An O atom (bonded to 3 In and 1 Zn; 3.29 Å from the defect) at interstitial H (charge +1; as a hydroxyl; nearest metals Zn at 2.5 Å, Zn at 2.5 Å, In at 2.6 Å, Zn at 2.9 Å and Zn at 2.9 Å) in amorphous In-Zn oxide (In:Zn = 1:1) was studied in r2SCAN meta-GGA (remark: such values missed their lab check; a learned potential made the glass), where its quadrupole coupling C_Q of ¹⁷O equals 2.11 MHz and its field-gradient asymmetry η equals 0.75.
Within ωB97M-V/C-PCM//B3LYP-D4, cleavage of the Ge–O bond of GeF$_3$–OSi(OH)$_3$, a molecular model of germanium silicate, by HF together with H$_3$O⁺ in water (3 further explicit waters, etchant at 1 mol/L, its parts already together, associative path) (remark: this method missed its lab check) is found to have a Gibbs energy of the reactant complex relative to the separated reactants (25 °C) of 31.0 kJ/mol, a Gibbs energy of the first intermediate relative to the separated reactants (adduct, 25 °C) of -6.1 kJ/mol, a Gibbs energy of the second transition state relative to the separated reactants (Ge-O forms, 25 °C) of 10.0 kJ/mol, a Gibbs energy of the second intermediate relative to the separated reactants (adduct, 25 °C) of -15.6 kJ/mol, a Gibbs energy of the third transition state relative to the separated reactants (H transfer, 25 °C) of -13.5 kJ/mol and a Gibbs energy of the third intermediate relative to the separated reactants (adduct, 25 °C) of -21.4 kJ/mol.
Within r2SCAN with semicore states, an O atom (bonded to 2 Ga and 1 Zn at 1.85 to 2.07 Å) in amorphous oxide with a metal composition of In:Ga:Zn = 3:2:1 (defect-free, quenched sample 5) (remark: such values missed their lab check; a learned potential made the glass) is found to have a quadrupole coupling C_Q of ¹⁷O of 5.71 MHz.
A surface O atom (bonded to H and 2 Al, and to Zr of the adsorbate; donating 2 H bonds to O; level with the adsorbate-free surface's top heavy atom; one of 3 alike) beside intact adsorbed Zr(OMe)4 on α-Al$_2$O$_3$ (0001) (hydroxylated, bridging OH: 15.3 nm⁻²) (coverage 0.73 per nm²) was studied in r2SCAN on r2SCAN+rVV10 geometries, where its Bader charge of O (ground state) equals -1.51 e, its Bader charge of O (with the core hole, counting its charge) equals -0.94 e and its range of the initial-state O 1s shifts over the like atoms (highest less lowest) equals 0.26 eV.